{"formula": "hexagonal InN", "case": "point defect Mo_In, q = +3, n_def = 1 × 10²⁰ cm⁻³, no scattering by free carriers", "xc": "r2SCAN + T-matrix and Boltzmann transport", "remark": "this method missed its lab check on dopants that give free carriers; the defect's scattering is probably a little low; the change in the bonds probably reaches beyond the atoms calculated", "mean phonon scattering rate at 0.5 THz due solely to defect-induced IFC changes [ns⁻¹]": 0.021, "mean phonon scattering rate at 1 THz due solely to defect-induced IFC changes [ns⁻¹]": 0.37, "mean phonon scattering rate at 1.5 THz due solely to defect-induced IFC changes [ns⁻¹]": 2.3, "mean phonon scattering rate at 2 THz due solely to defect-induced IFC changes [ns⁻¹]": 9.2, "mean phonon scattering rate at 3 THz due solely to defect-induced IFC changes [ns⁻¹]": 66, "mean phonon scattering rate at 4 THz due solely to defect-induced IFC changes [ns⁻¹]": 85}
{"formula": "BN", "sg": "F-43m", "case": "interstitial Al, charge +1, no free-carrier scattering, 1e20 defects/cm³", "xc": "r2SCAN + T-matrix and Boltzmann transport", "remark": "this method missed its lab check on dopants that give free carriers; the defect's scattering is probably a little low", "mean phonon scattering rate at 3 THz due solely to defect-induced IFC changes [ns⁻¹]": 4.4, "mean phonon scattering rate at 4 THz due solely to defect-induced IFC changes [ns⁻¹]": 24, "mean phonon scattering rate at 6 THz due solely to defect-induced IFC changes [ns⁻¹]": 480, "mean phonon scattering rate at 8 THz due solely to defect-induced IFC changes [ns⁻¹]": 290, "mean phonon scattering rate at 12 THz due solely to defect-induced IFC changes [ns⁻¹]": 160, "mean phonon scattering rate at 16 THz due solely to defect-induced IFC changes [ns⁻¹]": 210}
{"formula": "zinc-blende InP", "case": "point defect Auᵢ, q = +1, n_def = 1 × 10²⁰ cm⁻³, no scattering by free carriers", "xc": "r2SCAN + T-matrix and Boltzmann transport", "remark": "this method missed its lab check on dopants that give free carriers; the defect's scattering is probably a little low", "mean phonon scattering rate at 0.5 THz due solely to defect-induced IFC changes [ns⁻¹]": 0.060, "mean phonon scattering rate at 1 THz due solely to defect-induced IFC changes [ns⁻¹]": 2.5, "mean phonon scattering rate at 1.5 THz due solely to defect-induced IFC changes [ns⁻¹]": 75, "mean phonon scattering rate at 2 THz due solely to defect-induced IFC changes [ns⁻¹]": 68, "mean phonon scattering rate at 3 THz due solely to defect-induced IFC changes [ns⁻¹]": 87}
{"formula": "periclase (MgO)", "case": "point defect Ti_Mg, 1 × 10²⁰ cm⁻³ defects in the +1 charge state, 1 unpaired electron each, excluding scattering by free carriers", "xc": "r2SCAN + T-matrix and Boltzmann transport", "remark": "this method missed its lab check on dopants that give free carriers; the defect's scattering is probably a little low; leaves out scattering by the defect's spin or reorientation", "mean phonon scattering rate at 2 THz due solely to defect-induced IFC changes [ns⁻¹]": 0.073, "mean phonon scattering rate at 3 THz due solely to defect-induced IFC changes [ns⁻¹]": 0.32, "mean phonon scattering rate at 4 THz due solely to defect-induced IFC changes [ns⁻¹]": 0.88, "mean phonon scattering rate at 6 THz due solely to defect-induced IFC changes [ns⁻¹]": 3.9, "mean phonon scattering rate at 8 THz due solely to defect-induced IFC changes [ns⁻¹]": 24, "mean phonon scattering rate at 12 THz due solely to defect-induced IFC changes [ns⁻¹]": 110}